F6 K2 Na1 V1 (Fm-3m) was studied in r2SCAN meta-GGA, where its volume per atom equals 14 Å³ per atom. Ba2 Cu1 O6 Tc1 (Fm-3m) was studied in r2SCAN meta-GGA, where its volume per atom equals 13 Å³ per atom. Within r2SCAN meta-GGA, Ac1 Na1 O2 (C2/c) is found to have a volume per atom of 18 Å³ per atom. F6 Fe1 K1 Pd1 (F-43m) was studied in r2SCAN linear response, where its spin-wave bandwidth (linear response) equals 240 meV, its θ_CW (linear response) equals -428 K, its linear-response spin-wave stiffness constant equals 841 meV Å² and its Curie temperature T_C in the mean-field approximation (linear-response method) equals 757 K.